First-principles data

| Formula | Symmetry | System | Theory | Remark | Result |
|---|---|---|---|---|---|
| MoP | P-6m2, #187 | freestanding 1.75 nm (0001) film, 11 atomic layers, both faces Mo-terminated, with 5.5 O atoms/nm² adsorbed in an ordered layer on the top face | PBEsol on rescaled r2SCAN geometries | - | density of states at the Fermi level (per atom of the conductor) 0.477 states/(eV atom) |
| polar orthorhombic (Pca21) HfO2 with Ti on 6.25% of the cation sites | - | (111) film at -1% biaxial strain, one quasi-random Hf30Ti2O64 cell, uniform polarization reversal with the polar and spacer layers swapping roles | DFT (LDA) | the same calculation in r2SCAN+rVV10 missed its lab check; real films switch at far lower fields | intrinsic coercive field from the path's steepest slope (forward) 14.4 MV/cm; intrinsic coercive field from the path's steepest slope (backward) 14.5 MV/cm |
| low-density amorphous InGaZnO<sub>4</sub> (5.24 g/cm³) with one O atom replaced by F | - | at an O site originally bonded to Ga at 1.86 Å, Ga at 1.88 Å, Zn at 2.04 Å, Fermi level at the conduction band minimum, against ½F2 and ½O2 | hybrid DFT (HSE06) | a learned potential made the glass; not checked against measurements; one site in one model | formation energy (charge +1) -0.80 eV; formation energy (charge -1) 0.56 eV |
| monoclinic ZrO<sub>2</sub> | P2<sub>1</sub>/c, #14 | F–H complex (F<sub>i</sub>–H<sub>i</sub>), charge -1, spin 1/2, about C1 symmetry, nucleus: Zr with 7 O at 2.06 to 2.28 Å, 3.34 Å from the atom with the most spin | r2SCAN on HSE06 geometries | this charge is never the stable one | net spin on the atom (in its Voronoi cell) 0.038 electrons |
| O at an interstitial site in amorphous In-Zn oxide (In:Zn = 1:3 at. ratio) | - | - | hybrid DFT (HSE06) | a learned potential made the glass; not checked against measurements, and a related check on crystals missed | standard deviation over sites of the transition level (0/-2) 0.15 eV; standard deviation over sites of the transition level above valence band (0/-2) 0.18 eV |
| ordered Hf<sub>0.5</sub>Zr<sub>0.5</sub>O<sub>2</sub> | Cmmm, #65 | Mg interstitial defect (Mg<sub>i</sub>) | DD-RSH-CAM | a lower state may be missing; the carriers may be the host's own; this method missed its lab check | transition level above valence band (+2/+1) 5.79 eV; transition level below conduction band (+2/+1) 0.66 eV |
| gaseous Mo(CO) | - | name: carbonylmolybdenum | r2SCAN-D4//ωB97X-D3(BJ) | not checked against measurements; not a one-electron transition, so may not be a spectrum's first strong band | vertical electron affinity 0.74 eV |
| intermediate in the aqueous cleavage of the Ti-N bond of Ti(NH2)3-NHTi(NH2)3 (a cluster model of a nitrogen-rich nitride of Ti) by H3PO4 | - | 3 further explicit waters, etchant at 1 mol/L, a path on which the metal first binds the new group; at this point: with the bond whole and a new group other than water on the metal | ωB97M-V/SMD//B3LYP-D4 | - | Ti-N Wiberg bond order (bond to the leaving group) 0.52; intrinsic atomic orbital charge on the central Ti 1.35 e; intrinsic atomic orbital charge on the leaving N -0.94 e |